Si(100)-(2×1) with two H atoms per dimer, one at each end, O atom (bonded to 2 Si of the surface) of reacted MoOCl4 (split into Cl4Mo (on H) and O (on Si)), coverage 0.85 per nm² by r2SCAN+rVV10 (remark: other products may be lower) → shortest O–Si bond length to the surface 1.64 Å, max. O-Si bond length (adsorbate-substrate) 1.66 Å, perpendicular height above the outermost heavy atom of the adsorbate-free substrate 0.6 Å